Calculated properties

1. low-density a-InGaZnO$_4$ (ρ = 5.53 g/cm³), In atom (bonded to 4 O and 1 H; to 4 O without the defect; 1.93 Å from the defect) at an O vacancy holding one H (charge +1; as H on metal; the missing O was bonded to 2 In and 1 Zn; nearest metals In at 1.9 Å, In at 2.0 Å, In at 3.2 Å, Zn at 3.4 Å and In at 3.4 Å): r2SCAN (remark: such values missed their lab check, which had only other elements; a learned potential made the glass; includes a lasting rearrangement of the glass) C_Q(¹¹⁵In) 217 MHz, η$_Q$ 0.25